{"formula": "Mg2FePtO6", "sg": "R-3, no. 148", "xc": "PBEsol", "magnetization M [μ_B/atom]": 0.20}
{"formula": "copper iron disulfide", "sg": "I-4, no. 82", "case": "+1.5% axial strain in the [001] direction", "xc": "r2SCAN", "magnetization M [μ_B/atom]": 0.00}
{"formula": "UGeSe", "sg": "I4/mmm", "xc": "PBEsol", "magnetization M [μ_B/atom]": 0.60}
{"formula": "TiMnAg6", "sg": "P4/mmm, no. 123", "case": "in the unit cell of TiMnPd6", "xc": "PBEsol", "magnetization M [μ_B/atom]": 0.71}
{"formula": "NiAuCo3In", "sg": "P-6m2, no. 187", "xc": "PBEsol", "magnetization M [μ_B/atom]": 0.83}
{"formula": "CaNiO3", "sg": "Pm-3m, no. 221", "xc": "HSE12s", "remark": "doubtful", "magnetization M [μ_B/atom]": 0.00}
{"formula": "La2NiSnO6", "sg": "P4/mmm", "case": "at 3 GPa", "xc": "LDA", "magnetization M [μ_B/atom]": 0.06}
{"formula": "RaMoF6", "sg": "R-3m, no. 166", "xc": "LMBJ", "magnetization M [μ_B/atom]": 0.25}
{"formula": "RbTiBr3", "sg": "P63/mmc, no. 194", "xc": "r2SCAN+SOC", "magnetization M [μ_B/atom]": 0.28}
{"formula": "CsTiSe2", "sg": "C2/c, no. 15", "case": "-3% isotropic strain within the (100) plane", "xc": "HSE06", "magnetization M [μ_B/atom]": 0.25}
{"formula": "FeCo2PtN", "sg": "P4/mmm", "case": "+2% biaxial strain in the (001) plane", "xc": "HSE12", "magnetization M [μ_B/atom]": 1.47}
{"formula": "CoAg2Cu", "sg": "P4/mmm, no. 123", "case": "in the unit cell of CoPt2Cu", "xc": "r2SCAN", "magnetization M [μ_B/atom]": 0.46}
{"formula": "KGdSSe", "sg": "R3m, no. 160", "xc": "PBEsol+U+SOC", "magnetization M [μ_B/atom]": 1.74}
{"formula": "Mg2MnSe3", "sg": "Imm2, no. 44", "case": "moments aligned ↑↑↓", "xc": "LDA", "magnetization M [μ_B/atom]": 0.28}
{"formula": "IrCo5", "sg": "P-62m, no. 189", "xc": "PBEsol", "magnetization M [μ_B/atom]": 1.32}
{"formula": "Co4PdCu", "sg": "P-6", "xc": "LDA", "magnetization M [μ_B/atom]": 1.14}
{"formula": "hcp cobalt metal", "case": "FM configuration", "xc": "PBEsol", "magnetization M [μ_B/atom]": 1.53, "experiment": "Co (P63/mmc): saturation moment per atom 1.715 μB (extrapolated to 0 K)"}
{"formula": "HgMn3Se3Te", "sg": "P3m1, no. 156", "xc": "TASK", "remark": "not the ground state", "magnetization M [μ_B/atom]": 1.88}
{"formula": "WFeIr2", "sg": "P4/mmm, no. 123", "case": "in the unit cell of NbFeIr2", "xc": "mTASK", "magnetization M [μ_B/atom]": 0.48}
{"formula": "Ba2MnTeO6", "sg": "P4/mmm", "xc": "HSE06", "magnetization M [μ_B/atom]": 0.42}
{"formula": "CrV2Te4", "sg": "C2/m", "xc": "r2SCAN", "magnetization M [μ_B/atom]": 0.30}
{"formula": "MgNiO2", "sg": "P4/mmm, no. 123", "xc": "WC", "magnetization M [μ_B/atom]": 0.33}
{"formula": "CsKRhF6", "sg": "P3m1, no. 156", "case": "+3% shear, axes [0001] and [1-100]", "xc": "PBEsol", "magnetization M [μ_B/atom]": 0.11}
{"formula": "La3Co2N6", "sg": "I4/mmm, no. 139", "xc": "SOGGA", "magnetization M [μ_B/atom]": 0.20}